First-principles data

Crystal	Case	Method	Remark	Segregation energy vs. lowest-energy bulk site in W (E$_{seg}$ < 0: bound) [eV]
asymmetric CSL grain boundary in bcc W (Σ = 27, 35.4°, (1 -4 1)/(-11 -4 5)) with an C interstitial	site ranked 41 of 77 from the most stable by a learned potential, 0.78 solute atoms per nm²	r²SCAN	not checked against measurements	-0.96